## a-InGaZnO (In:Ga:Zn = 3:1:1), O atom (bonded to 2 In and 2 Ga; 2.35 Å from the defect) at interstitial H (charge -1; as H on metal; nearest metals Ga at 1.7 Å, In at 1.8 Å, Zn at 2.7 Å, In at 3.2 Å and In at 3.3 Å)
DFT-r2SCAN results
remark: such values missed their lab check; a learned potential made the glass; usually not the lowest form at this charge
quadrupole coupling C_Q of ¹⁷O: 2.27 MHz
field-gradient asymmetry η: 0.65